Relaxed structures from a DFT study of interstitial Hf at the perfect screw dislocation in Si (Fd-3m)

They can include metastable forms and reference structures, such as a clean host or a free molecule. Learned potentials proposed many of the starting structures, and made any amorphous part.

The defect in the dipole's cell (HfSi576), relaxed in r2SCAN:
577
Lattice="20.3435 -18.8596 1.9249 19.8426 18.8596 -1.9245 0 0 15.3992" pbc="T T T"
Si 28.888 9.826 -0.943
Si 13.288 8.96 -0.696
Si 26.656 9.077 -0.727
Si 13.281 6.606 -0.63
Si 15.508 9.766 -0.564
Si 24.412 13.009 -0.574
Si 17.767 5.873 -0.467
Si 24.439 5.926 -0.526
Si 19.985 6.68 -0.452
Si 19.975 9.036 -0.497
Si 22.197 9.843 -0.535
Si 15.511 12.123 -0.54
Si 22.19 12.201 -0.485
Si 17.727 12.929 -0.452
Si 17.796 3.52 -0.323
Si 17.711 15.283 -0.318
Si 19.918 16.102 -0.293
Si 19.848 18.454 -0.052
Si 13.575 -0.45 0.049
Si 15.741 0.365 -0.029
Si 39.067 0.388 -0.006
Si 5.594 0.441 0.08
Si 28.781 0.539 0.306
Si 24.64 -3.511 0.389
Si 13.505 -2.809 0.36
Si 5.482 2.785 0.358
Si 34.525 3.476 0.399
Si 26.863 -2.707 0.534
Si 32.306 2.66 0.525
Si 11.319 -3.697 0.647
Si 7.715 3.506 0.607
Si 11.306 -6.016 0.724
Si 7.708 5.879 0.702
Si 29.15 -6.689 0.835
Si 30.007 6.696 0.874
Si 30.016 9.05 0.939
Si 9.924 6.645 1.048
Si 9.926 9.006 0.968
Si 9.053 -6.677 1.051
Si 31.386 -5.976 1.181
Si 27.756 3.679 1.24
Si 27.762 6.003 1.176
Si 12.166 9.737 1.195
Si 25.544 9.856 1.242
Si 31.403 -3.631 1.279
Si 12.205 2.679 1.349
Si 14.411 5.846 1.345
Si 25.544 12.219 1.303
Si 6.761 -2.662 1.381
Si 16.636 6.64 1.434
Si 23.326 6.706 1.409
Si 16.63 8.994 1.379
Si 23.319 9.064 1.374
Si 18.849 9.801 1.428
Si 14.392 12.889 1.377
Si 4.542 -3.487 1.501
Si 33.606 -2.815 1.511
Si 25.571 2.793 1.533
Si 14.427 3.487 1.492
Si 21.107 5.902 1.483
Si 18.84 12.156 1.47
Si 21.057 12.965 1.464
Si 10.286 -0.546 1.604
Si 18.92 2.736 1.638
Si 21.133 3.546 1.617
Si 21.027 15.319 1.607
Si 33.567 -0.463 1.786
Si 23.344 -0.381 1.922
Si 2.195 0.415 1.904
Si 12.407 0.355 1.883
Si 18.991 0.386 1.911
Si 25.512 0.435 1.857
Si 35.762 0.358 1.904
Si 16.785 -0.429 1.958
Si 6.672 -0.338 2.029
Si 19.156 -16.122 2.18
Si 21.367 -15.306 2.202
Si 21.274 -3.541 2.203
Si 16.832 -2.782 2.186
Si 23.482 -2.725 2.246
Si 21.344 -12.952 2.334
Si 19.086 -6.7 2.338
Si 21.304 -5.895 2.346
Si 14.62 -3.585 2.292
Si 35.664 2.702 2.267
Si 4.356 3.574 2.285
Si 16.879 -12.218 2.379
Si 23.563 -12.15 2.407
Si 16.873 -9.86 2.428
Si 23.562 -9.793 2.438
Si 19.095 -9.057 2.382
Si 14.631 -5.94 2.423
Si 14.656 -13.02 2.475
Si 25.788 -6.635 2.507
Si 10.154 -2.768 2.514
Si 12.411 -9.082 2.633
Si 25.782 -8.989 2.573
Si 12.416 -6.734 2.636
Si 28.038 -3.506 2.566
Si 31.163 3.489 2.57
Si 28.025 -5.872 2.691
Si 8.81 2.867 2.655
Si 31.153 5.856 2.711
Si 28.807 0.563 2.79
Si 8.708 0.562 2.932
Si 28.89 9.843 2.914
Si 7.934 -5.86 3.041
Si 11.058 5.846 3.043
Si 32.522 -6.78 3.114
Si 28.918 2.868 3.078
Si 26.661 9.081 3.144
Si 7.945 -3.492 3.157
Si 30.271 -2.839 3.161
Si 11.06 3.48 3.183
Si 13.284 6.629 3.235
Si 26.661 6.726 3.156
Si 13.279 8.99 3.172
Si 24.443 5.93 3.332
Si 15.509 9.764 3.291
Si 22.195 9.835 3.314
Si 15.505 12.115 3.314
Si 24.41 12.997 3.268
Si 34.73 -3.619 3.42
Si 17.76 5.867 3.385
Si 19.981 6.673 3.397
Si 19.974 9.029 3.353
Si 22.189 12.192 3.362
Si 17.719 12.93 3.404
Si 36.934 -2.797 3.548
Si 3.393 -2.721 3.485
Si 15.568 2.699 3.474
Si 17.785 3.511 3.525
Si 24.465 3.574 3.461
Si 17.689 15.284 3.542
Si 22.254 2.766 3.564
Si 19.9 16.102 3.567
Si 26.784 -0.333 3.731
Si 3.236 -0.38 3.822
Si 36.901 -0.444 3.785
Si 15.609 0.357 3.832
Si 22.31 0.417 3.841
Si 32.561 0.368 3.788
Si 39.097 0.382 3.838
Si 19.831 18.452 3.837
Si 30.469 -0.613 3.914
Si 13.383 -0.457 3.933
Si 20.116 -0.401 3.863
Si 5.402 0.437 3.901
Si 22.49 -16.095 4.102
Si 18.034 -15.343 4.141
Si 17.954 -3.568 4.125
Si 20.165 -2.753 4.102
Si 24.628 -3.489 4.225
Si 13.491 -2.8 4.21
Si 5.467 2.795 4.211
Si 18.007 -12.986 4.282
Si 24.683 -12.932 4.335
Si 20.226 -12.179 4.269
Si 20.219 -9.822 4.309
Si 22.441 -9.018 4.348
Si 15.756 -6.723 4.335
Si 22.436 -6.659 4.294
Si 17.974 -5.922 4.257
Si 26.842 -2.665 4.333
Si 34.527 3.489 4.253
Si 13.539 -12.236 4.445
Si 15.757 -9.08 4.369
Si 24.657 -5.851 4.385
Si 32.313 2.679 4.398
Si 26.907 -12.153 4.505
Si 13.538 -9.883 4.509
Si 26.907 -9.798 4.515
Si 11.258 -3.52 4.461
Si 7.654 3.684 4.495
Si 11.265 -5.894 4.56
Si 7.666 6.003 4.568
Si 29.142 -6.691 4.681
Si 30.023 6.66 4.702
Si 29.137 -9.049 4.76
Si 9.924 9.024 4.817
Si 30.02 9.023 4.773
Si 9.049 -6.656 4.91
Si 9.919 6.665 4.893
Si 31.393 -6.029 5.008
Si 27.803 5.902 5.029
Si 31.407 -3.71 5.078
Si 27.821 3.536 5.106
Si 12.15 9.78 5.071
Si 25.535 9.867 5.095
Si 6.772 -2.693 5.201
Si 12.215 2.648 5.227
Si 14.412 5.828 5.194
Si 16.631 8.994 5.234
Si 23.316 9.063 5.226
Si 25.533 12.222 5.158
Si 14.384 12.885 5.232
Si 4.552 -3.504 5.34
Si 33.602 -2.852 5.338
Si 14.436 3.466 5.347
Si 21.102 5.903 5.332
Si 16.635 6.636 5.288
Si 23.32 6.706 5.261
Si 18.853 9.799 5.278
Si 18.847 12.156 5.317
Si 21.066 12.967 5.311
Si 25.599 2.786 5.385
Si 21.04 15.324 5.449
Si 8.689 0.532 5.453
Si 18.914 2.735 5.484
Si 21.126 3.548 5.464
Si 33.693 -0.502 5.621
Si 6.569 -0.37 5.733
Si 18.979 0.384 5.733
Si 25.732 0.445 5.697
Si 16.787 -0.434 5.759
Si 23.494 -0.366 5.771
Si 2.193 0.412 5.811
Si 35.837 0.357 5.757
Si 12.302 0.324 5.878
Si 19.161 -16.127 6.031
Si 16.827 -2.784 6.026
Si 21.372 -15.315 6.051
Si 14.616 -3.591 6.136
Si 21.295 -3.527 6.058
Si 23.512 -2.711 6.105
Si 35.663 2.695 6.116
Si 4.352 3.574 6.142
Si 21.35 -12.959 6.184
Si 16.882 -12.21 6.231
Si 19.099 -9.048 6.235
Si 19.094 -6.692 6.191
Si 21.314 -5.883 6.198
Si 14.661 -13.011 6.334
Si 23.569 -12.155 6.258
Si 16.878 -9.852 6.28
Si 23.562 -9.798 6.287
Si 25.781 -6.651 6.349
Si 14.632 -5.945 6.263
Si 25.789 -9.014 6.416
Si 12.408 -6.726 6.436
Si 27.969 -3.492 6.363
Si 30.355 -0.536 6.359
Si 8.82 2.755 6.361
Si 31.151 3.505 6.434
Si 12.407 -9.082 6.451
Si 28.001 -5.86 6.524
Si 10.164 -2.88 6.508
Si 31.143 5.871 6.574
Si 10.267 -0.575 6.783
Si 28.89 9.819 6.752
Si 7.916 -5.856 6.9
Si 30.193 -2.833 6.87
Si 11.042 5.845 6.883
Si 32.493 -6.718 7
Si 7.915 -3.492 7.037
Si 28.953 2.775 7.016
Si 11.03 3.477 7.004
Si 26.662 6.712 6.972
Si 13.284 8.967 7.005
Si 26.66 9.065 6.975
Si 13.279 6.61 7.071
Si 15.506 9.769 7.141
Si 24.414 13.008 7.126
Si 17.768 5.873 7.237
Si 24.445 5.921 7.173
Si 19.987 6.679 7.25
Si 19.978 9.035 7.205
Si 22.199 9.841 7.166
Si 15.506 12.126 7.168
Si 22.192 12.199 7.215
Si 17.725 12.927 7.249
Si 34.696 -3.633 7.265
Si 3.414 -2.721 7.325
Si 15.586 2.703 7.332
Si 24.464 3.565 7.304
Si 36.9 -2.798 7.411
Si 32.402 0.391 7.398
Si 22.25 2.764 7.403
Si 17.797 3.519 7.379
Si 17.699 15.281 7.379
Si 19.91 16.101 7.404
Si 22.308 0.412 7.642
Si 13.573 -0.452 7.749
Si 3.372 -0.377 7.682
Si 20.096 -0.403 7.688
Si 36.853 -0.448 7.679
Si 26.795 -0.333 7.733
Si 15.74 0.362 7.671
Si 39.047 0.381 7.713
Si 19.846 18.453 7.652
Si 5.596 0.443 7.782
Si 28.969 0.555 7.799
Si 20.159 -2.753 7.947
Si 22.482 -16.093 7.966
Si 18.032 -15.343 7.99
Si 17.946 -3.562 7.971
Si 18.006 -12.987 8.131
Si 20.226 -12.18 8.116
Si 22.439 -6.658 8.145
Si 17.967 -5.918 8.106
Si 24.651 -3.492 8.087
Si 13.505 -2.811 8.061
Si 5.484 2.787 8.059
Si 34.503 3.469 8.1
Si 24.685 -12.93 8.195
Si 20.221 -9.823 8.158
Si 15.753 -9.076 8.219
Si 22.443 -9.017 8.197
Si 15.748 -6.72 8.186
Si 24.663 -5.853 8.234
Si 26.874 -2.675 8.221
Si 13.528 -12.217 8.296
Si 11.319 -3.699 8.346
Si 32.274 2.66 8.251
Si 7.716 3.51 8.307
Si 26.902 -12.128 8.403
Si 13.526 -9.856 8.356
Si 26.904 -9.776 8.393
Si 11.306 -6.018 8.423
Si 7.709 5.885 8.4
Si 29.117 -6.661 8.522
Si 29.14 -9.03 8.611
Si 30.012 6.678 8.562
Si 30.017 9.036 8.631
Si 9.054 -6.682 8.748
Si 9.925 6.655 8.745
Si 9.924 9.021 8.663
Si 31.327 -5.89 8.881
Si 27.782 3.631 8.93
Si 27.775 5.965 8.88
Si 12.157 9.772 8.878
Si 25.548 9.849 8.942
Si 31.304 -3.492 8.958
Si 12.206 2.678 9.048
Si 14.413 5.841 9.04
Si 25.547 12.213 9.002
Si 6.763 -2.661 9.079
Si 16.635 6.642 9.135
Si 23.33 6.703 9.108
Si 16.629 8.999 9.082
Si 23.322 9.061 9.074
Si 18.851 9.802 9.128
Si 14.381 12.928 9.072
Si 4.546 -3.488 9.2
Si 33.575 -2.822 9.179
Si 25.584 2.784 9.233
Si 14.428 3.484 9.189
Si 21.11 5.9 9.182
Si 18.843 12.157 9.168
Si 21.06 12.965 9.161
Si 10.287 -0.547 9.304
Si 18.923 2.733 9.336
Si 21.135 3.544 9.314
Si 21.03 15.318 9.299
Hf 30.852 -0.749 9.396
Si 33.509 -0.489 9.419
Si 23.384 -0.378 9.613
Si 2.194 0.415 9.605
Si 12.407 0.354 9.583
Si 18.996 0.383 9.603
Si 25.568 0.427 9.561
Si 35.703 0.387 9.612
Si 16.788 -0.432 9.654
Si 6.677 -0.337 9.728
Si 19.142 -16.126 9.889
Si 21.357 -15.31 9.906
Si 21.282 -3.539 9.904
Si 16.834 -2.784 9.885
Si 23.493 -2.723 9.948
Si 21.34 -12.954 10.035
Si 19.088 -6.701 10.038
Si 21.307 -5.894 10.046
Si 14.621 -3.588 9.991
Si 35.619 2.723 9.991
Si 4.357 3.575 9.984
Si 16.87 -12.224 10.079
Si 23.56 -12.15 10.108
Si 16.87 -9.863 10.128
Si 23.561 -9.791 10.138
Si 19.093 -9.059 10.082
Si 14.631 -5.942 10.122
Si 14.642 -13.024 10.177
Si 25.78 -6.626 10.208
Si 10.154 -2.77 10.213
Si 12.411 -9.088 10.33
Si 25.782 -8.983 10.274
Si 12.416 -6.739 10.335
Si 28.01 -3.492 10.266
Si 31.134 3.501 10.288
Si 28.018 -5.863 10.399
Si 8.813 2.869 10.353
Si 31.133 5.862 10.422
Si 8.711 0.563 10.631
Si 28.891 9.835 10.609
Si 7.935 -5.864 10.739
Si 11.059 5.85 10.738
Si 32.509 -6.727 10.797
Si 28.811 0.479 10.792
Si 28.91 2.807 10.798
Si 13.281 8.996 10.849
Si 26.665 9.068 10.843
Si 7.946 -3.495 10.855
Si 11.062 3.484 10.88
Si 13.285 6.634 10.92
Si 26.668 6.708 10.854
Si 24.445 5.926 11.031
Si 15.505 9.785 10.985
Si 22.196 9.835 11.012
Si 15.502 12.145 11.01
Si 24.41 12.998 10.965
Si 34.709 -3.572 11.122
Si 30.169 -2.777 11.061
Si 17.761 5.866 11.082
Si 19.981 6.673 11.094
Si 19.974 9.03 11.051
Si 22.19 12.193 11.06
Si 17.723 12.939 11.097
Si 36.926 -2.785 11.239
Si 3.396 -2.72 11.18
Si 15.569 2.697 11.172
Si 17.786 3.51 11.222
Si 24.466 3.571 11.155
Si 17.7 15.295 11.229
Si 22.255 2.765 11.26
Si 19.909 16.106 11.257
Si 3.243 -0.379 11.518
Si 26.747 -0.373 11.493
Si 36.868 -0.436 11.484
Si 15.611 0.356 11.528
Si 22.312 0.414 11.523
Si 39.077 0.387 11.527
Si 32.363 0.452 11.528
Si 19.834 18.456 11.52
Si 13.384 -0.458 11.631
Si 20.117 -0.403 11.552
Si 5.407 0.438 11.597
Si 22.489 -16.095 11.802
Si 18.01 -15.349 11.848
Si 17.954 -3.569 11.825
Si 20.166 -2.755 11.8
Si 24.623 -3.502 11.938
Si 13.491 -2.802 11.909
Si 5.471 2.795 11.909
Si 17.994 -12.991 11.984
Si 24.684 -12.931 12.034
Si 20.217 -12.185 11.97
Si 20.213 -9.827 12.009
Si 22.436 -9.024 12.049
Si 15.754 -6.726 12.034
Si 22.43 -6.666 11.997
Si 17.972 -5.924 11.956
Si 34.475 3.489 11.981
Si 13.524 -12.241 12.149
Si 15.752 -9.084 12.069
Si 24.651 -5.86 12.094
Si 26.844 -2.696 12.077
Si 26.909 -12.149 12.204
Si 13.532 -9.887 12.21
Si 26.909 -9.794 12.215
Si 11.258 -3.523 12.16
Si 30.286 -0.49 12.205
Si 32.225 2.736 12.164
Si 7.656 3.685 12.192
Si 11.265 -5.897 12.259
Si 7.669 6.003 12.266
Si 29.148 -6.682 12.386
Si 30.009 6.668 12.413
Si 29.14 -9.042 12.46
Si 9.931 9.023 12.515
Si 30.013 9.027 12.479
Si 9.049 -6.663 12.607
Si 9.922 6.665 12.59
Si 31.402 -6.019 12.712
Si 27.797 5.888 12.742
Si 31.455 -3.698 12.833
Si 27.809 3.513 12.819
Si 12.166 9.762 12.753
Si 25.534 9.869 12.788
Si 6.772 -2.694 12.899
Si 12.216 2.649 12.925
Si 14.411 5.833 12.887
Si 16.629 8.998 12.925
Si 23.316 9.064 12.924
Si 25.532 12.224 12.854
Si 14.389 12.919 12.932
Si 4.551 -3.504 13.037
Si 14.436 3.47 13.042
Si 21.102 5.903 13.03
Si 16.634 6.639 12.982
Si 23.319 6.707 12.957
Si 18.852 9.803 12.974
Si 18.846 12.16 13.013
Si 21.066 12.969 13.009
Si 33.621 -2.786 13.059
Si 25.583 2.778 13.086
Si 21.041 15.326 13.146
Si 8.691 0.532 13.151
Si 18.913 2.734 13.181
Si 21.125 3.548 13.16
Si 33.628 -0.424 13.309
Si 6.571 -0.371 13.432
Si 18.979 0.383 13.426
Si 25.657 0.431 13.401
Si 35.807 0.369 13.45
Si 16.787 -0.433 13.455
Si 23.443 -0.376 13.476
Si 2.197 0.414 13.5
Si 12.304 0.325 13.576
Si 19.156 -16.125 13.728
Si 21.37 -15.316 13.748
Si 16.825 -2.784 13.724
Si 14.615 -3.592 13.835
Si 21.285 -3.534 13.761
Si 23.5 -2.72 13.811
Si 35.666 2.707 13.813
Si 4.355 3.572 13.839
Si 21.347 -12.96 13.882
Si 16.868 -12.216 13.934
Si 19.092 -9.054 13.935
Si 19.088 -6.697 13.892
Si 21.307 -5.891 13.899
Si 14.641 -13.013 14.04
Si 23.568 -12.158 13.957
Si 16.87 -9.857 13.98
Si 23.561 -9.802 13.987
Si 14.63 -5.947 13.963
Si 25.789 -9.022 14.119
Si 12.406 -6.727 14.137
Si 25.782 -6.661 14.054
Si 28.01 -3.523 14.108
Si 8.821 2.755 14.06
Si 12.402 -9.084 14.153
Si 28.01 -5.884 14.246
Si 10.163 -2.88 14.207
Si 31.101 3.534 14.181
Si 31.123 5.89 14.293
Si 10.268 -0.575 14.481
Si 7.917 -5.858 14.598
Si 30.447 -0.659 14.6
Si 11.043 5.844 14.582
Si 32.52 -6.749 14.686
Si 7.914 -3.493 14.735
Si 30.267 -2.963 14.691
Si 11.03 3.477 14.702
Si 26.652 6.728 14.665
Si 28.908 2.753 14.764
Si 34.73 -3.583 14.982
Si 3.415 -2.72 15.022
Si 15.584 2.708 15.031
Si 24.455 3.57 15.001
Si 36.938 -2.785 15.104
Si 22.242 2.766 15.104
Si 32.477 0.339 15.275
Si 22.278 0.413 15.347
Si 3.369 -0.377 15.376
Si 20.076 -0.403 15.391
Si 26.668 -0.381 15.42
Si 36.881 -0.436 15.355
Si 20.15 -2.754 15.647
Si 22.486 -16.093 15.66
Si 18.034 -15.338 15.687
Si 17.94 -3.564 15.671
Si 18.007 -12.984 15.828
Si 20.226 -12.181 15.814
Si 22.434 -6.667 15.846
Si 17.963 -5.92 15.806
Si 24.686 -12.933 15.893
Si 20.219 -9.825 15.856
Si 15.748 -9.078 15.921
Si 22.44 -9.023 15.896
Si 15.744 -6.722 15.886
Si 24.657 -5.868 15.937
Si 13.517 -12.217 16.005
Si 26.902 -12.135 16.102
Si 13.52 -9.856 16.059
Si 26.906 -9.786 16.093
Si 29.143 -9.048 16.314
